## SiO2 (amorphous), one Ar atom, at one cell's bottleneck, in a ring of 9 Si and 9 O atoms, centred 2.57 Å from the nearest atom of the undisturbed glass, closest contact Ar to O 2.78 Å, at the transition state
r²SCAN+rVV10 results
remark: a learned potential made the glass
net atomic charge on Ar (Bader): 0.00 e
max. glass-atom displacement: 0.28 Å
deformation energy of the glass: 0.11 eV